Q: What does DFT-r2SCAN give for C3 N3 P2 Zr8 (P-3m1, no. 164)?
A: The rigidity modulus is 142 GPa, the E is 349 GPa, the ν is 0.22, the ρ is 6.45 g/cm3, the inverse volume compressibility is 211 GPa and the universal anisotropy index A^U is 0.06.